Calculated properties

LiSrSb (space group Pnma), silicon at the antimony position (Si_Sb), on 1 of 8 sublattice sites
functional: LDA
substitution energy: 2.3 eV

HgZnS2 (space group P3m1), indium at the zinc position (In_Zn), on 1 of 9 sublattice sites
functional: r2SCAN
substitution energy: 1.2 eV